Within rev-vdW-DF2, CH<sub>3</sub>OH(ad) → CH<sub>3</sub>O(ad) + H(ad) on Mo(110) with toluene precoverage 1.1 nm⁻² (1.75 nm² cell) is found to have a r(O···H) of the scissile bond in the transition structure of 1.19 Å, an absolute value of the transition-state imaginary frequency, frozen slab of 1124 cm⁻¹, a q<sub>ads</sub>(TS), net Bader charge of -0.39 e and a ZPE correction to E<sub>a</sub>,fwd of -0.18 eV.

Within rev-vdW-DF2, the bond scission of adsorbed CHCOH that gives CHCO* and H* on rhodium (100) is found to have a r(O···H) of the scissile bond in the transition structure of 1.41 Å, an absolute value of the transition-state imaginary frequency, frozen slab of 1465 cm⁻¹, a q<sub>ads</sub>(TS), net Bader charge of -0.38 e and a ZPE correction to E<sub>a</sub>,fwd of -0.23 eV.